First-principles data

With rev-vdW-DF2, we obtain for the band of the in-plane vibration of H bonded to three Ir (the 2nd highest in wavenumber of 3 such; one mode per cell) at the reacting site after the step SiH3* → SiH2* + H* (earlier: SiH4 dissociates at its bond to H) on bare Ir(111) surface (cell area 1.0 nm²) (remark: not checked against measurements; one H had left the Si atom beforehand, which the equation doesn't show; the product may have lower forms) an infrared intensity per cell for polarization perpendicular to the surface of 0.1 km/mol. Calculations on a Ga atom (neighbours O at 1.80, 1.83 and 1.83 Å; H at 1.70 Å; nearest metal Zn at 3.16 Å; 1.7 Å from the defect) at an O vacancy holding one H (charge +1; as H on metal; the missing O was bonded to 1 In, 1 Ga and 1 Zn; nearest metals Ga at 1.9 Å, Zn at 1.9 Å, In at 2.2 Å, Ga at 3.5 Å and Ga at 3.5 Å) in amorphous phase of InGaZnO4 (3 K/ps quench) with r2SCAN (remark: such values missed their lab check; a learned potential made the glass) yield a ⁷¹Ga QCC (C_Q) of 12.2 MHz and a quadrupolar asymmetry of 0.64.